{"compound": "Mo3S5Te3Zr", "space_group": "P3m1, #156", "method": "HSE06+D3(BJ)", "remark": "doubtful: it includes the strain energy of another functional's geometry", "heat of formation [eV/atom]": -0.8}
{"compound": "Lu4NO3", "space_group": "Pm-3m, #221", "method": "GAM", "heat of formation [eV/atom]": -1.9}
{"compound": "Fe3GaMg2", "space_group": "R-3m, #166", "method": "PET-OMat-S (machine-learned potential)", "heat of formation [eV/atom]": 0.0}
{"compound": "Sc2W2BC2", "space_group": "P1", "method": "OFR2", "remark": "doubtful: it includes the strain energy of another functional's geometry", "heat of formation [eV/atom]": -0.4}
{"compound": "C14H10N4Se4", "space_group": "P-1", "method": "LDA", "remark": "doubtful: it includes the strain energy of another functional's geometry", "heat of formation [eV/atom]": 0.1}
{"compound": "AlAu2InTi2", "space_group": "P-4m2, #115", "method": "r2SCAN", "heat of formation [eV/atom]": -0.5}
{"compound": "NaO4Ti2", "space_group": "Imm2, #44", "method": "LAK", "remark": "doubtful: it includes the strain energy of another functional's geometry", "heat of formation [eV/atom]": -3.0}
{"compound": "O4SiTi", "space_group": "F-43m, #216", "method": "PBEsol", "heat of formation [eV/atom]": -2.9}
{"compound": "InGa2NSb2", "space_group": "Cm", "method": "PET-OMat-S (machine-learned potential)", "heat of formation [eV/atom]": 0.0}
{"compound": "SSeW", "space_group": "P3m1, #156", "system": "P3m1 atomic arrangement with 33% mixed pairs", "method": "PET-MAD-S 1.6+D3(BJ) (machine-learned potential)", "heat of formation [eV/atom]": -0.8}
{"compound": "Ga3PAs2", "space_group": "P-3m1", "method": "PBEsol+D3", "heat of formation [eV/atom]": -0.1}
{"compound": "MgGeZn4O6", "space_group": "P3", "method": "r2SCAN", "remark": "doubtful: it includes the strain energy of another functional's geometry", "heat of formation [eV/atom]": -1.7}
{"compound": "SrFe2Ga5", "space_group": "Immm", "method": "r2SCAN", "remark": "doubtful", "heat of formation [eV/atom]": -0.2}
{"compound": "MoN4Ti3", "space_group": "R-3m, #166", "method": "MACE-MPA-0 (machine-learned potential)", "heat of formation [eV/atom]": -1.4}
{"compound": "As2Cs3In3", "space_group": "R-3m, #166", "method": "PBEsol", "heat of formation [eV/atom]": -0.1}
{"compound": "PtY2", "space_group": "Pnma, #62", "method": "vdW-DF2", "remark": "doubtful: it includes the strain energy of another functional's geometry", "heat of formation [eV/atom]": -1.0}